Formula, Space group, Method, Calculated E_g [eV], observed
La2HfO5, C2/c, HSE, 4.86, -
La6SiTe5, C2/m, HSE, 0.00, -
HfSe3, Cmcm, HSE, 0.81, "HfSe3 (ZrSe3 type, P21/m): optical gap = 1.02 eV (diffuse reflectance spectroscopy)"
Sr2Zn(OH)6, P21/c, HSE, 5.46, -
KSrB5O9, P2_1/c, HSE, 6.94, -
Sr2ZnBi2, Pbcm, r2SCAN+rVV10, 0.44, -
Tl2Pt(CN)4, P2_1/c, HSE, 3.37, -
Cd3AsI2Cl, Pm, HSE, 1.72, -